crystal	space group	case	method	result	expt.
Ba2AuIn3Al4	P-4m2	Si substituting for In (4-fold site), 6.67% Si	HSE06 hybrid DFT	density of states within about 0.4 eV of the Fermi level 0.325 states/eV per atom	-
Heusler-type trimanganese silicide	-	-	MS1	density of states within about 0.4 eV of the Fermi level 0.482 states/eV per atom; spin polarisation near the Fermi level -80.48 %; largest spin moment on one atom 1.172 μB	ordered moment 0.19 μB (D0_3, for Mn, 4.2 K, B/D sites)
fcc iron	-	Sb at a substitutional site, 1 in 27	HSE06 hybrid DFT	density of states within about 0.4 eV of the Fermi level 0.506 states/eV per atom; spin polarisation near the Fermi level -68.98 %; net spin moment of the cell 78.9 μB; largest spin moment on one atom 3.208 μB	-
Sc₂TeSe	R3m	I atom occupying a Te lattice site, 14.3% I	r²SCAN+SOC	density of states within about 0.4 eV of the Fermi level 0.571 states/eV per atom	-
CaLa₃Se₄	Cmmm	neutral Se self-interstitial, 32-atom cell	r2SCAN meta-GGA	density of states within about 0.4 eV of the Fermi level 0.434 states/eV per atom	-
Ti5Si3	P63/mcm	Ni substituting for Ti (15-fold site), 1 in 20	HSE12s	density of states within about 0.4 eV of the Fermi level 0.484 states/eV per atom	-
V14WMo	Cmmm	neutral V vacancy (site 5 of 6), 32-atom cell	OFR2	density of states within about 0.4 eV of the Fermi level 1.453 states/eV per atom	-
Sr₃Cu₂Fe₂As₄	P-3m1	neutral As-on-Fe antisite defect, 33-atom cell	r²SCAN+rVV10	density of states within about 0.4 eV of the Fermi level 0.305 states/eV per atom; spin polarisation near the Fermi level -21.10 %; net spin moment of the cell 16.25 μB; largest spin moment on one atom 3.191 μB	-
Au₄Cu₅	I4/mmm	Pt atom occupying a Cu lattice site (next to 6 Au and 6 Cu), 1 in 15	MS-B86bl	density of states within about 0.4 eV of the Fermi level 0.287 states/eV per atom	-
WPt₂Ge₃	Pmc2₁	-	r2SCAN meta-GGA	density of states within about 0.4 eV of the Fermi level 0.217 states/eV per atom	-
tungsten	Pm-3n	Sn at a substitutional site (14-fold site), 1 in 32	DFT (PBEsol)	density of states within about 0.4 eV of the Fermi level 0.481 states/eV per atom	-
Zr3Co2Zn	P4/mmm	neutral Zn vacancy, 24-atom cell	DFT (PBEsol)	density of states within about 0.4 eV of the Fermi level 0.991 states/eV per atom; spin polarisation near the Fermi level 0.25 %; net spin moment of the cell 2.894 μB; largest spin moment on one atom 0.671 μB	-